When Cu on Y's site in cubic Y2O3 (Ia-3) (charge -1, spin 1/2, on the Y site with 6 O at a mean 2.28 Å, about C1 symmetry, nucleus: Y with 6 O at 2.24 to 2.37 Å, 4.06 Å from the atom with the most spin) is calculated with DD-PBE0 on HSE06 geometries (remark: hardly checked against measurements for such a metal; the isotropic part lacks core polarization), the ⁸⁹Y isotropic hyperfine coupling constant is -1.45 MHz and the A<sub>dip</sub>(⁸⁹Y) (A∥ = A<sub>iso</sub> + 2A_dip) is -0.26 MHz.